DFT (r2SCAN) run on reduced-density amorphous InGaZnO4 (ρ = 4.75 g cm⁻³), Zn atom (bonded to 3 O; to 4 O without the defect; 2.50 Å from the defect) at an O vacancy holding two H (charge 0; as two H on metals; the missing O was bonded to 2 In and 1 Zn; nearest metals In at 2.1 Å, In at 2.5 Å, Zn at 2.5 Å, Zn at 2.6 Å and Zn at 3.7 Å) (remark: such values missed their lab check; a learned potential made the glass) finished: quadrupole coupling C_Q of ⁶⁷Zn = 57.4 MHz, field-gradient asymmetry η = 0.29